HSE06 + transition-state theory with r2SCAN prefactors gives oxygen vacancy in amorphous InGaZnO4 (cooling rate 270 K/ps) (168-atom cell, configuration 1) (remark: a learned potential made the glass; not checked against measurements; the highest saddle's energy is only estimated; corrected for the glass's own relaxation) a lg(D / cm² s⁻¹) at 100 °C, Fermi level at EC, with trapping at charge 0 of -22.2, a lg(D / cm² s⁻¹) at 200 °C, Fermi level at EC, with trapping at charge 0 of -17.5, a lg(D / cm² s⁻¹) at 300 °C, Fermi level at EC, with trapping at charge 0 of -14.5 and a lg(D / cm² s⁻¹) at 400 °C, Fermi level at EC, with trapping at charge 0 of -12.4.